First-principles data

Formula; Symmetry; Theory; Result
orthorhombic yttrium niobium oxide YNb₃O₆; Immm; DFT (r2SCAN); atomic volume 12.3 Å³ per atom
barite (BaO₄S); -; DD-RSH-CAM with spin-orbit coupling; computed difference between the lowest direct and fundamental band gaps (E_dir − E_g) in DD-RSH-CAM 0.06 eV
monoclinic samarium molybdenum carbide Sm₂Mo₂C₃; C2/m; DFT (r2SCAN); "mass density 8.01 g/cm³; energy above the lowest-energy combination of other phases 12 meV atom⁻¹; Fermi-level density of states 0.45 per eV per atom"
monoclinic strontium lanthanum phosphide Sr₃LaP₃; C2; DFT (r2SCAN); magnetic moment per atom 0.00 Bohr magnetons per atom